Simulation summary

1. bare tungsten(110), reaction ZrCl4 → ZrCl3* + Cl* at a full inhibitor layer of aniline (bound by aniline → C6H6N* + ½ H2; 2.0 per nm²), less one molecule per cell,, lateral cell area 1.48 nm², under 10 Pa of gas: transition-state theory on optB88-vdW//r2SCAN+rVV10 (remark: not checked against measurements; the product can fall back, so it assumes a further step that takes 1 s; with estimated vibrations) log10 of the net rate per site in s⁻¹, ignoring competing reactions (150 °C) -3.4, log10 of the net rate per site in s⁻¹, ignoring competing reactions (250 °C) -2.8, log10 of the net rate per site in s⁻¹, ignoring competing reactions (350 °C) -2.3
2. bare Ru(0001), reaction EtOH → C2H5O* + H* (by C-H scission; EtOH = ethanol), 1.01 nm² cell, gas at 10 Pa: transition-state theory on optB88-vdW//r2SCAN+rVV10 (remark: r2SCAN+rVV10 missed its lab check on sticking probabilities; assumes that the H is carried off) log10 of the net rate per site in s⁻¹, ignoring competing reactions (150 °C) 2.6, log10 of the net rate per site in s⁻¹, ignoring competing reactions (250 °C) 2.1, log10 of the net rate per site in s⁻¹, ignoring competing reactions (350 °C) 1.7, log10 of the net rate per site in s⁻¹, ignoring competing reactions (450 °C) 1.5
3. non-crystalline Si3N4 with 4.3 surface NH2 and 4.3 surface NH per square nanometer, reaction N-H* + Si3H8 → N-SiH2(SiH3)* + SiH4, lateral cell area 1.16 nm², under 10 Pa of gas: transition-state theory on ωB97M-V//r2SCAN+rVV10 (remark: r2SCAN+rVV10 missed its lab check on sticking probabilities; its edge-sharing tetrahedra may be unusually reactive; one patch of a glass that a learned potential made; other bonds change too; the saddle may be that of another motion; the slab has a lower form) log10 of the net rate per site in s⁻¹, ignoring competing reactions (150 °C) -7.1, log10 of the net rate per site in s⁻¹, ignoring competing reactions (250 °C) -5.8, log10 of the net rate per site in s⁻¹, ignoring competing reactions (350 °C) -4.9, log10 of the net rate per site in s⁻¹, ignoring competing reactions (450 °C) -4.2
4. bare molybdenum(110), reaction [C4H9S]* + MoCl5 → Cl* + [C4H9S]MoCl4* at a full inhibitor layer of butanethiol (bound by BuSH → C4H9S* + ½ H2; 5.9 per nm²), lateral cell area 1.54 nm², under 10 Pa of gas: transition-state theory on rev-vdW-DF2//r2SCAN+rVV10 (remark: not checked against measurements; each molecule is taken to wait as the bound ion; from a constrained structure, not a true saddle; the adsorbed precursor is ionized, so this holds only at about one per cell; the product can fall back, so it assumes a further step that takes 1 s; the rate leaves out the wait in a deeper state, so may be far too fast; the top may be a constrained point on the way into the layer; with estimated vibrations) log10 of the net rate per site in s⁻¹, ignoring competing reactions (250 °C) -18.3, log10 of the net rate per site in s⁻¹, ignoring competing reactions (400 °C) -14.4, log10 of the net rate per site in s⁻¹, ignoring competing reactions (550 °C) -11.9
5. amorphous SiO2 film surface with an areal OH density of 4.1/nm², reaction O-H* + Ru(cymene)(chd) → O-Ru(cymene)(chd·H)* (Ru(cymene)(chd) = (1,3-cyclohexadiene)(p-cymene)ruthenium) at a full inhibitor layer of bis(dimethylamino)dimethylsilane (bound by SiMe2(NMe2)2 + H* → SiC4H12N* + C2H7N; 2.1 per nm²), lateral cell area 1.45 nm², under 10 Pa of gas: transition-state theory on HSE06-D3(BJ)//r2SCAN+rVV10 (remark: not checked against measurements; an unconfirmed saddle; one patch of a glass that a learned potential made; the product can fall back, so it assumes a further step that takes 1 s; the slab has a lower form; with estimated vibrations) log10 of the net rate per site in s⁻¹, ignoring competing reactions (150 °C) -27.4, log10 of the net rate per site in s⁻¹, ignoring competing reactions (250 °C) -25.3, log10 of the net rate per site in s⁻¹, ignoring competing reactions (350 °C) -23.9
6. amorphous Ta2O5 film surface with an areal OH density of 4.7/nm², reaction [C6H6N]* + MoO2Cl2 → Cl* + [C6H6N]MoO2Cl at a full inhibitor layer of aniline (bound by aniline + OH* → C6H6N* + H2O; 3.9 per nm²), less one molecule per cell,, lateral cell area 1.27 nm², under 10 Pa of gas: transition-state theory on optB88-vdW//r2SCAN+rVV10 (remark: not checked against measurements; in the adsorbed product the ligand only bridges to the surface; one patch of a glass that a learned potential made; the slab has a lower form; with estimated vibrations) log10 of the net rate per site in s⁻¹, ignoring competing reactions (250 °C) -1.0, log10 of the net rate per site in s⁻¹, ignoring competing reactions (400 °C) -1.0, log10 of the net rate per site in s⁻¹, ignoring competing reactions (550 °C) -1.0
7. amorphous TiO2 film surface with an areal OH density of 4.1/nm², reaction C3H9Si* + H2O → C3H10OSi + H* at a full inhibitor layer of (dimethylamino)trimethylsilane (bound by SiMe3(NMe2) + H* → SiC3H9* + C2H7N; 3.4 per nm²), lateral cell area 1.46 nm², under 10 Pa of gas: transition-state theory on HSE06-D3(BJ)//r2SCAN+rVV10 (remark: r2SCAN+rVV10 missed its lab check on layers' densities and losses; one patch of a glass that a learned potential made; with estimated vibrations) log10 of the net rate per site in s⁻¹, ignoring competing reactions (150 °C) -10.2, log10 of the net rate per site in s⁻¹, ignoring competing reactions (250 °C) -8.1, log10 of the net rate per site in s⁻¹, ignoring competing reactions (350 °C) -6.7, log10 of the net rate per site in s⁻¹, ignoring competing reactions (450 °C) -5.6
8. amorphous HfO2 with 6.7 OH per nm², carrying the product of MoOCl4 → MoOCl3* + Cl*, reaction MoOCl3* + H2 → MoHCl3(OH)* (with further changes of bonds), 1.19 nm² cell, gas at 10 Pa: transition-state theory on ωB97M-V//r2SCAN+rVV10 (remark: not checked against measurements; one patch of a glass that a learned potential made; other bonds change too; the precursor's own reaction is doubtful; the product can fall back, so it assumes a further step that takes 1 s; the reference surface relaxed to a lower form; with estimated vibrations) log10 of the net rate per site in s⁻¹, ignoring competing reactions (150 °C) -21.5, log10 of the net rate per site in s⁻¹, ignoring competing reactions (250 °C) -16.9, log10 of the net rate per site in s⁻¹, ignoring competing reactions (350 °C) -13.8, log10 of the net rate per site in s⁻¹, ignoring competing reactions (450 °C) -11.8